r2SCAN predicts that the O atom (of those within 4 Å) whose 1s level changes most at interstitial H (charge -1) in a-InGaZnO (In:Ga:Zn = 1:1:2) (remark: such values missed their lab check; a learned potential made the glass; some sites include a lasting rearrangement of the glass; most sites probably have a lower form) has a size of the quadrupole coupling C_Q of ¹⁷O (mean over the 3 sites where it's bonded to 1 In and 2 Ga) of 4.95 MHz and a size of the quadrupole coupling C_Q of ¹⁷O (mean over the 5 sites where it's bonded to 1 In, 1 Ga and 1 Zn) of 4.79 MHz.
r2SCAN predicts that a freestanding 3.11 nm (111) film of iridium (space group Fm-3m) (14-atomic-layer slab, ordered N adsorption on the top side at a coverage of 7.8 × 10¹⁴ atoms/cm²) (remark: the adsorbed layer is unstable against desorbing as molecules) has a density of states at the Fermi level (per atom of the conductor) of 0.945 states/(eV atom).
HSE06 predicts that an added N atom (bonded to 2 O at 1.29 to 1.35 Å and 2 Hf at 2.36 to 2.61 Å; at the interface) at an O vacancy with added N (charge +4; spin moment 1 μB; at the interface) in a stack of non-crystalline HfO2 layer over a non-crystalline InGa3Zn2O8 underlayer (remark: one small model of the interface; includes a wider rearrangement of the stack; atoms move off their sites) has an intrinsic-atomic-orbital (IAO) charge of N (ground state) of 0.09 e.
ωB97M-V/SMD//B3LYP-D4 predicts that the aqueous reaction of H3PO4 with Sn(OH)3-NHSn(OH)3 (a model cluster for the oxidised surface of tin nitride) that breaks the Sn–N bond (3 additional explicit water molecules, 1 M etchant, pathway in which the metal first binds the incoming group) (remark: this method missed its lab check; rough, as its top isn't a saddle; the metal has fewer neighbors than in many solids, so may react far more easily than its film; the metal may hold too few waters; ωB97M-V's barriers on metals are below measured ones; forms with a further bridge, which can be much lower, were left out) has a Gibbs energy barrier at 25 °C (largest rise from the reactants or any minimum reached first) of 70.8 kJ/mol and a log10 of the Eyring rate per bond in s⁻¹ (25 °C, 1 mol/L of etchant) of 0.4.
transition-state theory with Eckart tunneling on PW6B95-D3(BJ)//ωB97X-D3(BJ) predicts that the gas-phase abstraction Ni(dmap)_2 + CH3 → Ni(CH3N(CH3)CH2C(CH3)O)(dmap) + CH4, dmap = 1-dimethylamino-2-propoxide (dmap: 1-dimethylamino-2-propoxide) (remark: not checked against measurements) has a log10 of the rate constant in cm³ molecule⁻¹ s⁻¹ (100 °C, high-pressure limit) of -14.2, a log10 of the rate constant in cm³ molecule⁻¹ s⁻¹ (200 °C, high-pressure limit) of -13.9, a log10 of the rate constant in cm³ molecule⁻¹ s⁻¹ (300 °C, high-pressure limit) of -13.7 and a log10 of the rate constant in cm³ molecule⁻¹ s⁻¹ (400 °C, high-pressure limit) of -13.5.
r2SCAN gives Zn on W's site in W2C (space group P-31m) (rich limits set by the pure elements or spontaneous vacancies, ignoring other compounds) (remark: not checked against measurements) a solution energy (W-rich, Zn from bulk Zn) of 1.14 eV and a solution energy (C-rich, Zn from bulk Zn) of 1.10 eV.
r²SCAN+rVV10//rev-vdW-DF2 gives the reaction MoHCp2* → MoCp2* + H* on Si-terminated hexagonal MoSi2(10-11) (remark: the same calculation in rev-vdW-DF2 missed its lab check; the surface itself rearranges) an activation barrier from the adsorbed reactant of 0.34 eV.
r2SCAN gives a free-standing 1.06 nm diameter [100] nanowire of Os2Al3 (space group I4/mmm) (20 atoms per repeat, as Al12Os8, 300 K, current along the wire, by projection on atomic spheres) (remark: magnetic here, unlike the bulk, perhaps spuriously; functionals differ widely on its moments) a share of the ballistic conductance (on the undercoordinated atoms) of 93.0 %.
rev-vdW-DF2 predicts that an ordered monolayer of the carboxylic acid C13H23F3O2 (R-COOH → RCOO* + H*, R = 12,12,12-trifluorododecyl, H* on a surface anion) on bare monoclinic ZrO2(-111) (2.25 molecules per nm², 1 per cell) has a number of gauche bonds in the tails of 0 per cell, a mean number of bonds to the surface of 2 per molecule and a mean bond length from the molecule's O to the surface's Zr of 2.23 Å.
PBEsol ΔSCF on r²SCAN+rVV10 geometries predicts that a C atom (in C11H20O2; bonded to 4 C; C-C 1.52 to 1.54 Å) of reacted 2,2,6,6-tetramethyl-3,5-heptanedione (enol) (inserted into a surface Si-N bond) on NH2/NH-terminated a-Si3N4 (4.3 NH2 nm⁻², 4.3 NH nm⁻²) (adsorbed at an areal density of 0.43/nm²) (remark: not checked against measurements; one small patch, and a learned potential made the glass; the surface is metastable, as it has a lower form; other products may be lower) has a core-level C 1s binding-energy shift (relative to C bonded to 4 C in gaseous Hthd, 1.51, 1.53, 1.54 and 1.54 Å from its heavy neighbours) of -1.28 eV.
LAK on r²SCAN geometries gives an In atom (bonded to 5 O; 3.88 Å from the defect) at an O vacancy (charge +2; the missing O was bonded to 2 In and 2 Zn; nearest metals In at 2.4 Å, In at 2.7 Å, Zn at 2.7 Å, Zn at 2.7 Å and Zn at 2.7 Å) in amorphous In-Zn-O with In:Zn = 1:1 (remark: such values missed their lab check, which had only other elements; a learned potential made the glass) a quadrupole coupling C_Q of ¹¹⁵In of 287 MHz.
r2SCAN gives the complex formed by N on the C site and O on the C site in 4H-silicon carbide (space group P6_3mc) (4H polytype, charge -1, on the C site with 4 Si at 1.89 Å and the C site with 4 Si at 1.88 to 1.90 Å, atom: N with 3 Si at 1.74 to 1.79 Å, part of the defect) a Bader charge of N (ground state) of -2.27 e.
r²SCAN+rVV10//rev-vdW-DF2 gives breakdown of Mo(PF3)6* into Mo(PF3)5* and PF3* on an Mo(110) surface carrying a preadsorbed I layer of 3.4 atoms per nm² (supercell area of 1.75 nm²) (remark: the same calculation in rev-vdW-DF2 missed its lab check on clean surfaces' barriers; an adsorbed state may be short-lived; the barrier may be too high, as the path starts above the reactants' lowest state; only an estimate, as no saddle converged) a reverse activation barrier from the separately adsorbed products of 4.58 eV.
ωB97M-V//r²SCAN+rVV10 predicts that the reaction H* + H* → H2(g) (recombinative desorption) at two top atoms that face each other across a trough (Ga-H and N-H) on otherwise clean GaN(10-10) surface (1.32 nm² supercell) (remark: not checked against measurements) has a reaction energy (to the separated products) of 1.52 eV, a reaction energy (to the adsorbed products, before desorption) of 1.34 eV and a desorption energy of the gaseous product of 0.18 eV.
ωB97M-V/SMD//B3LYP-D4 gives Si–O scission by H3PO4(aq) + H3O⁺(aq) in the Si(OH)3-OGe(OH)3 cluster representing the oxide of SiGe (associative reaction path, 1 M etchant as a preformed complex, 3 added explicit waters) (remark: this method missed its lab check) an electronic energy of the product complex relative to the separated reactants of -61.8 kJ/mol.
harmonic transition-state theory on optB88-vdW//rev-vdW-DF2 predicts that the reaction Rh(acac)(cod)* → Rh(cyclo[CCH2CH2CHCHCH2CH2CH])(acac)* + H* on Rh(211) (acac: acetylacetonate, cod: 1,5-cyclooctadiene) (remark: the same calculation in rev-vdW-DF2 missed its lab check on barriers; an adsorbate's ring lies on the surface, and has nearly left its metal) has a log10 of the backward rate constant in s⁻¹ (300 °C, per site at unit coverages) of 7.2.